Simulation summary

PbLa7GaAl7O24 in No. 1 by r²SCANh => calculated E_gap with SO coupling 1.51 eV, density 6.89 g/cc, energy above the convex hull of competing phases 36 meV atom⁻¹
NiAl32Sb32 in P-43m by HSE06 => calculated E_gap with SO coupling 1.11 eV
Y2Mn3Te3O18 in No. 167 by HSE06 => calculated E_gap with SO coupling 4.19 eV
In15GeIrSi7O40 in No. 1 by r²SCANh => calculated E_gap with SO coupling 1.56 eV, energy above the convex hull of competing phases 78 meV atom⁻¹